When Ag2In2S5Zn (No. 8) is calculated with r2SCAN+rVV10, the density is 4.82 g/cc, the signed distance to the hull of all other phases (positive above) is 19 meV per atom and the atomization energy per atom is 3.49 eV atom⁻¹. In the lab, Na2Si2S5 (orthorhombic) shows a density of 2.09 g/cm³ (experimental density). We ran r2SCAN+rVV10 on Na2Si2S5 (Cmcm) and found that its density is 2.13 g/cc, its signed distance to the hull of all other phases (positive above) is -16 meV per atom and its atomization energy per atom is 4.09 eV atom⁻¹. We ran r2SCAN+U on BiV5O10 (P1) and found that its density is 5.67 g/cc and its signed distance to the hull of all other phases (positive above) is 9 meV per atom. We ran r²SCAN on Ge3P4 (No. 121) and found that its density is 3.93 g/cc, its signed distance to the hull of all other phases (positive above) is 47 meV per atom and its atomization energy per atom is 3.57 eV atom⁻¹. As measured, SrCu2GeS4 (trigonal) has a density of 4 g/cm³ (experimental density). We ran r2SCAN+rVV10 on SrCu2GeS4 (I-42m) and found that its density is 4.31 g/cc, its signed distance to the hull of all other phases (positive above) is 45 meV per atom and its atomization energy per atom is 4.22 eV atom⁻¹. We ran r²SCAN on BOs6Pa2 (No. 225) and found that its density is 19.13 g/cc, its signed distance to the hull of all other phases (positive above) is -59 meV per atom, its atomization energy per atom is 7.84 eV atom⁻¹ and its N(EF) is 0.50 per eV per atom. When N3TaZn2 (No. 36) is calculated with r2SCAN+rVV10, the density is 7.83 g/cc, the signed distance to the hull of all other phases (positive above) is -99 meV per atom and the atomization energy per atom is 5.04 eV atom⁻¹. When MnO9Sr3Ti2 (No. 164) is calculated with r2SCAN+U, the density is 5.32 g/cc and the signed distance to the hull of all other phases (positive above) is -1 meV per atom. When NaCrGe2O6 (C2/c) is calculated with r2SCAN+U, the density is 4.59 g/cc and the signed distance to the hull of all other phases (positive above) is -6 meV per atom. When OScTi (No. 129) is calculated with GGA-PBEsol, the density is 4.65 g/cc, the signed distance to the hull of all other phases (positive above) is 5 meV per atom and the N(EF) is 0.60 per eV per atom. We ran r²SCAN on CoPdSn4 (P4/mmm) and found that its density is 8.46 g/cc, its signed distance to the hull of all other phases (positive above) is 29 meV per atom, its atomization energy per atom is 3.79 eV atom⁻¹ and its N(EF) is 0.39 per eV per atom. We ran r²SCAN on Ba2CdGe3 (No. 69) and found that its density is 5.75 g/cc, its signed distance to the hull of all other phases (positive above) is 39 meV per atom, its atomization energy per atom is 3.37 eV atom⁻¹ and its N(EF) is 0.51 per eV per atom. We ran GGA-PBEsol on InLi2Pd (No. 216) and found that its density is 6.21 g/cc, its signed distance to the hull of all other phases (positive above) is -36 meV per atom and its N(EF) is 0.37 per eV per atom. We ran r²SCAN on IrLa5Se4 (No. 139) and found that its density is 7.06 g/cc, its signed distance to the hull of all other phases (positive above) is 24 meV per atom, its atomization energy per atom is 5.65 eV atom⁻¹ and its N(EF) is 0.59 per eV per atom. As measured, BaPo (Fm-3m) has a density of 6.3 g/cm³ (halite type). We ran r²SCAN on rock-salt barium polonide and found that its density is 6.16 g/cc, its signed distance to the hull of all other phases (positive above) is -281 meV per atom and its atomization energy per atom is 3.99 eV atom⁻¹. When Er3InN (No. 221) is calculated with r²SCAN, the density is 9.89 g/cc and the N(EF) is 0.36 per eV per atom. We ran r²SCAN on Ba2Ge3 (No. 63) and found that its density is 5.44 g/cc, its signed distance to the hull of all other phases (positive above) is 64 meV per atom, its atomization energy per atom is 3.75 eV atom⁻¹ and its N(EF) is 0.56 per eV per atom. Experimentally, Hf2Si (I4/mcm) has a density of 11.7 g/cm³ (C16, X-ray density). We ran optB86b-vdW on dihafnium silicide (No. 140) and found that its density is 11.57 g/cc, its signed distance to the hull of all other phases (positive above) is -65 meV per atom and its N(EF) is 0.43 per eV per atom. We ran r2SCAN+U on MnO8Ta2Zn2 (No. 15) and found that its density is 7.48 g/cc and its signed distance to the hull of all other phases (positive above) is 8 meV per atom. When Ba2IrO5 (No. 62) is calculated with r²SCAN, the density is 7.53 g/cc, the signed distance to the hull of all other phases (positive above) is -19 meV per atom and the atomization energy per atom is 5.24 eV atom⁻¹. When TiWB3 (Cmcm) is calculated with r²SCAN, the density is 9.51 g/cc, the signed distance to the hull of all other phases (positive above) is 2 meV per atom, the atomization energy per atom is 7.06 eV atom⁻¹ and the N(EF) is 0.25 per eV per atom. When Fe12P7Tb2 (No. 6) is calculated with r²SCAN, the density is 7.41 g/cc, the signed distance to the hull of all other phases (positive above) is 35 meV per atom and the N(EF) is 0.47 per eV per atom. When Co4Fe3Si (No. 166) is calculated with r²SCAN, the density is 7.98 g/cc, the signed distance to the hull of all other phases (positive above) is 12 meV per atom, the atomization energy per atom is 5.00 eV atom⁻¹ and the N(EF) is 0.25 per eV per atom. When FeSb4 (No. 12) is calculated with GGA-PBEsol, the density is 7.37 g/cc, the signed distance to the hull of all other phases (positive above) is 74 meV per atom and the N(EF) is 0.39 per eV per atom. We ran r2SCAN+rVV10 on Ca4Mg3H14 (P-62m) and found that its density is 1.81 g/cc, its signed distance to the hull of all other phases (positive above) is 2 meV per atom and its atomization energy per atom is 2.76 eV atom⁻¹. We ran r2SCAN+U on NiTcSb2O6 (C2/c) and found that its density is 6.49 g/cc and its signed distance to the hull of all other phases (positive above) is 126 meV per atom. When Ba3Cu3Si2 (No. 166) is calculated with rev-vdW-DF2, the density is 5.62 g/cc, the signed distance to the hull of all other phases (positive above) is -9 meV per atom and the N(EF) is 0.43 per eV per atom. When strontium oxyorthosilicate (No. 140) is calculated with r²SCAN, the density is 4.83 g/cc, the signed distance to the hull of all other phases (positive above) is 11 meV per atom and the atomization energy per atom is 5.91 eV atom⁻¹. When Zr2S (Pnnm) is calculated with r²SCAN, the density is 6.36 g/cc, the signed distance to the hull of all other phases (positive above) is -4 meV per atom, the atomization energy per atom is 6.03 eV atom⁻¹ and the N(EF) is 0.55 per eV per atom. We ran r²SCAN on ordered Cd0.25Zn0.75Se (No. 121) and found that its density is 5.37 g/cc, its signed distance to the hull of all other phases (positive above) is 8 meV per atom and its atomization energy per atom is 2.77 eV atom⁻¹. When Fe3Si2Zr (No. 12) (spin polarisation off) is calculated with r²SCAN, the density is 6.78 g/cc, the atomization energy per atom is 5.08 eV atom⁻¹ and the N(EF) is 1.096 per eV per atom. When CdLu2O4 (No. 62) is calculated with r²SCAN, the density is 9.61 g/cc, the signed distance to the hull of all other phases (positive above) is 104 meV per atom and the atomization energy per atom is 6.03 eV atom⁻¹.